Computed values

Formula	Symmetry	Functional	Remark	Energy of mixing from Zr3TiTe8 and Sn3TiTe8 in the R-3m structure [meV/atom]
monoclinic ordered Zr0.5Ti0.5SnTe4	C2/m	SCAN+rVV10	doubtful: it includes the strain energy of another functional's geometry	9.028